Nb3TiGe2Sn2 (P3m1) by r2SCAN+SOC → density of states within about 0.2 eV of the Fermi energy 0.471 states/eV per atom
hexagonal Nb₃Co₂Al₃ (P6̄2m) by HSE06 → magnetic moment 0.30 Bohr magnetons per atom
ScNb2O6 (P21) by PBEsol+DMFT → largest screened d-shell local moment in the paramagnetic phase 0.218 μ_B, largest instantaneous d-shell moment m_inst 1.410 μ_B, quasiparticle mass enhancement 1.274
orthorhombic Co₇Ni₅ (Pmm2), uniaxially strained by +1% along [001] by PBEsol → lattice parameter a 2.436 Å, unit-cell edge length b 7.330 Å, cell parameter along the c axis 7.007 Å, mass density 9.371 g/cm³, nearest-neighbor distance averaged over all atoms 2.432 Å, shortest Ni nearest-neighbour distance 2.436 Å
Ni2GeSi (P4/nmm), -3% biaxial strain in the (001) plane by r2SCAN (remark: doubtful) → density of states within about 0.2 eV of the Fermi energy 0.279 states/eV per atom, energy relative to the unstrained structure 20.14 meV/atom
triclinic Ag₂AlInSTe₃ (P1) by HSE06 → me* 0.14 m0
trigonal CrGa₂S₄ (P3̄m1) by LDA → density of states within about 0.2 eV of the Fermi energy 0.562 states/eV per atom, spin polarization near EF 47.60 %, largest on-site spin moment 2.951 μ_B
trigonal SbAl₃N₂P₂ (P3m1) by r2SCAN → V/N 15.7 Å³/atom
Ir2Te (P63/mmc), on the lattice of Pt2Te by r2SCAN → density of states within about 0.2 eV of the Fermi energy 1.165 states/eV per atom
orthorhombic TiRhCoCu (Pmmm) by PBEsol → lattice parameter a 3.481 Å, unit-cell edge length b 3.754 Å, cell parameter along the c axis 3.780 Å, mass density 9.184 g/cm³, nearest-neighbor distance averaged over all atoms 2.560 Å
cubic ZrCu₄Cd (F4̄3m) by r2SCAN → ν (Hill average) 0.293, longitudinal sound velocity vl (polycrystalline) 5.129 km s⁻¹, vt (polycrystal) 2.777 km s⁻¹, Debye characteristic temperature from elastic data 380.2 K
orthorhombic YNi₃Al₂ (Cmmm) by PBEsol → theoretical energy gap 0.00 eV
tetragonal HfZrPt₂Pd₄ (P4/mmm) by TM → theoretical energy gap 0.00 eV
rhombohedral Sc₃IrO₆ (R3̄), under biaxial strain of -1% in the (0001) plane by r2SCAN → lattice parameter a 8.791 Å, cell parameter along the c axis 10.53 Å, mass density 5.979 g/cm³, nearest-neighbor distance averaged over all atoms 2.069 Å, shortest Ir nearest-neighbour distance 2.056 Å, maximum first-shell Ir–neighbour separation r_max 2.089 Å
tetragonal RuCo₂NiAl₄ (P4/mmm) by SevenNet-0 (machine-learned potential) → isotropic shear modulus μ (Hill approximation) 54.37 GPa, Young's modulus (Voigt–Reuss–Hill average) 148.9 GPa, stiffness matrix element C11 226.9 GPa, stiffness matrix element C12 170.9 GPa, stiffness matrix element C13 168.8 GPa, stiffness matrix element C33 237.3 GPa
TiWNiAl5 (P2) by EAM (force field) (remark: doubtful: it relaxed to a cell whose proportions differ from the given one's by over 8%) → V/N 16.1 Å³/atom